At the LDA on r2SCAN+rVV10 geometries level, a slab model of the orthorhombic Pca21 Hf₀.₅Zr₀.₅O₂ (101) surface (free-standing, 8 cation layers) (clean slab, c as the polar axis, Hf layers alternating with Zr layers) (remark: not checked against measurements; it may have no barrier to the lower form; only metastable) shows an E_vac at the face with positive polarisation charge referenced to E_vac at the face with negative polarisation charge of -1.95 eV.